Computed values

rhombohedral Sc12Zr24C24N12F [R3, rhombohedral], no spin | r2SCAN meta-GGA | ΔH_f: -1.23 eV per atom
monoclinic PtV2S7 [C2/m, monoclinic] | r2SCAN+D4 | mass per unit volume: 4.73 g cm⁻³ | energy above the convex hull of competing phases: 124 meV per atom | electronic DOS g(E_F): 0.24 per eV per atom